DFT results

compound	method	interatomic distance from iron to the nitrogen atom of the leaving ligand in the reactant [angstrom]	total Mayer-Wiberg bond order to the leaving ligand	relaxed force constant of the breaking bond [N/m]	QTAIM charge of the leaving ligand in the reactant [e]	electronic dissociation energy to unrelaxed fragments [kJ/mol]
the gas-phase reaction Fe(CO)4(NMe3) → Fe(CO)4 + NMe3	PBE0-D3(BJ)	2.119	0.29	118	0.17	201